DFT results

## W self-diffusion (bulk)
RPBE results
remark: the same calculation in r2SCAN missed its lab check; the path in the bulk is nearly flat, and its top is unsure
migration barrier of the W self-interstitial: 0.00 eV